ordered PdGe0.5Si0.5 [No. 123]
functional: PBE
average volume per atom: 15.5 A^3/atom